lithium hexafluoromanganate(IV) (Li2MnF6) in P-3m1 / r2SCAN+U / hole eff. mass (ab plane): 17 m_e / hole eff. mass (c direction): 3.0 m_e
Cs2HPO3 in Pnma / r²SCAN / hole eff. mass (b direction): 6.6 m_e / hole eff. mass (c direction): 11 m_e